Calculated properties

Within rev-vdW-DF2, IrMg2 (#139) is found to have a magnetic moment per atom of 0.00 μB/atom.